DFT results

Q: What does r²SCAN on HSE06 geometries give for the Zr self-interstitial in baddeleyite (ZrO2) (charge -1, spin 1/2, about C1 symmetry, nucleus: Zr with 7 O at 2.10 to 2.36 Å and 1 Zr at 2.63 Å, 5.11 Å from the atom with the most spin) (remark: hardly checked against measurements for such a metal; much of the isotropic part may be the PAW potential's error; the isotropic part is numerically unsure by about 3 MHz; the orbital term is left out, and may be large; the isotropic part lacks core polarization; in a test radical the isotropic part was over 25% off the all-electron value)?
A: The ⁹¹Zr Fermi contact term A_iso is 15.9 MHz.